Computed values

Formula	Theory	Remark	Activation energy (E$_{a}$) relative to the adsorbed reactant state [eV]
CH$_{3}$CHOH* dissociation to CH$_{3}$CHO* + H* at the (0001) surface of ruthenium	optB88-vdW//rev-vdW-DF2	the same calculation in rev-vdW-DF2 missed its lab check	0.76